Calculated properties

Compound & Symmetry & System & Theory & Remark & Result \\
\hline
1T''-VTe$_2$(20$\bar{1}$) slab & - & - & RPBE & - & adsorption energy of atomic hydrogen at the GGA-RPBE level 0.22 eV; adsorption energy of atomic chlorine at the GGA-RPBE level -0.10 eV; RPBE adsorption energy difference E$_{ads}$(H) − E$_{ads}$(Cl) 0.32 eV \\
A15 Ta$_3$Sn & - & - & RPBE & - & adsorption energy of atomic hydrogen at the GGA-RPBE level -0.955 eV; ΔE_CO* (RPBE) -2.29 eV; H adsorption energy minus CO adsorption energy (RPBE) 1.33 eV \\
BaRu6O12 & P4/n & (100) surface & RPBE & - & adsorption energy of atomic hydrogen at the GGA-RPBE level -0.898 eV \\
LaPtSn intermetallic & P$\bar{6}$2m & (11$\bar{2}$1) surface & RPBE & - & adsorption energy of atomic hydrogen at the GGA-RPBE level -0.37 eV; ΔE_OH* (RPBE) -1.27 eV; H adsorption energy minus OH adsorption energy (RPBE) 0.90 eV \\
BiPdS & P213 & (100) surface & RPBE & - & adsorption energy of atomic hydrogen at the GGA-RPBE level 0.17 eV; ΔE_OOH* (RPBE) 3.964 eV; H adsorption energy minus OOH adsorption energy (RPBE) -3.79 eV \\
Ga2GeTe & I-42d & (110) surface & RPBE & - & adsorption energy of atomic hydrogen at the GGA-RPBE level 0.33 eV \\
Y$_2$Cu$_2$Sn intermetallic & P4/mbm & (201) surface, slab: large & RPBE & - & adsorption energy of atomic hydrogen at the GGA-RPBE level -0.695 eV; ΔE_CO* (RPBE) -1.07 eV; H adsorption energy minus CO adsorption energy (RPBE) 0.38 eV \\
MnNi$_7$As$_2$ (manganese nickel arsenide) & I4/mmm & (001) surface & RPBE & - & adsorption energy of atomic hydrogen at the GGA-RPBE level -0.65 eV; adsorption energy of atomic nitrogen at the GGA-RPBE level -0.59 eV; RPBE adsorption energy difference E$_{ads}$(H) − E$_{ads}$(N) -0.058 eV \\
Ta$_4$SiC$_2$(130) slab & Cmcm & - & RPBE & - & adsorption energy of atomic hydrogen at the GGA-RPBE level -0.82 eV \\
Ir$_5$Ge$_7$ (iridium germanide) & I4mm & (211) surface & RPBE & - & adsorption energy of atomic hydrogen at the GGA-RPBE level -0.64 eV; ΔE_OH* (RPBE) 0.01 eV; H adsorption energy minus OH adsorption energy (RPBE) -0.65 eV \\
Mn$_5$Ge$_3$ (manganese germanide) & P6$_3$/mcm & (0001) surface & RPBE & - & adsorption energy of atomic hydrogen at the GGA-RPBE level -0.57 eV; ΔE_OH* (RPBE) -0.76 eV; H adsorption energy minus OH adsorption energy (RPBE) 0.19 eV \\
AuInTe$_2$ (gold indium telluride) & I$\bar{4}$2d & (101) surface & RPBE & relaxed again to a volume 9% larger than its try's & adsorption energy of atomic hydrogen at the GGA-RPBE level 0.73 eV \\
Ni$_3$Si$_4$ (nickel silicide) & R$\bar{3}$m & (10$\bar{1}$4) surface & RPBE & - & adsorption energy of atomic hydrogen at the GGA-RPBE level -0.37 eV \\
TbRhH$_3$ (terbium rhodium hydride) & Cmcm & (010) surface & RPBE & - & adsorption energy of atomic hydrogen at the GGA-RPBE level 0.63 eV \\
K$_2$Pt$_4$As$_2$P(001) slab & I$\bar{4}$m2 & - & RPBE & - & adsorption energy of atomic hydrogen at the GGA-RPBE level 0.10 eV; ΔE_CO* (RPBE) -0.52 eV; H adsorption energy minus CO adsorption energy (RPBE) 0.62 eV \\
Ca$_3$InO (calcium indium oxide) & Pm$\bar{3}$m & (100) surface & RPBE & - & adsorption energy of atomic hydrogen at the GGA-RPBE level -0.60 eV \\
CoRu$_3$In intermetallic & Cm & (100) surface, slab: large & RPBE & - & adsorption energy of atomic hydrogen at the GGA-RPBE level -0.29 eV; adsorption energy of atomic nitrogen at the GGA-RPBE level -0.67 eV; RPBE adsorption energy difference E$_{ads}$(H) − E$_{ads}$(N) 0.386 eV \\
MAX-phase Mn$_2$GaC(0001) slab & - & - & RPBE & - & adsorption energy of atomic hydrogen at the GGA-RPBE level -0.74 eV; adsorption energy of atomic nitrogen at the GGA-RPBE level -0.66 eV; RPBE adsorption energy difference E$_{ads}$(H) − E$_{ads}$(N) -0.08 eV \\
SnGe & F-43m & (100) surface & RPBE & - & adsorption energy of atomic hydrogen at the GGA-RPBE level -0.19 eV \\
Y2Au2In & P4/mbm & (001) surface, slab: large & RPBE & - & adsorption energy of atomic hydrogen at the GGA-RPBE level -0.701 eV \\
Cu$_2$CdGeTeS$_3$(010) slab & Cm & - & RPBE & - & adsorption energy of atomic hydrogen at the GGA-RPBE level 0.48 eV \\
HfZrN (hafnium zirconium nitride) & P3m1 & (0001) surface, slab: large & RPBE & - & adsorption energy of atomic hydrogen at the GGA-RPBE level -1.32 eV; ΔE_OH* (RPBE) -2.42 eV; H adsorption energy minus OH adsorption energy (RPBE) 1.10 eV \\
Pt$_3$In$_2$ intermetallic & P6$_3$/mmc & (0001) surface & RPBE & - & adsorption energy of atomic hydrogen at the GGA-RPBE level -0.40 eV; ΔE_CH$_3$* (RPBE) 1.29 eV; H adsorption energy minus CH$_3$ adsorption energy (RPBE) -1.68 eV \\
AgCuZnSiTe$_4$(110) slab & I$\bar{4}$ & - & RPBE & - & adsorption energy of atomic hydrogen at the GGA-RPBE level 0.46 eV \\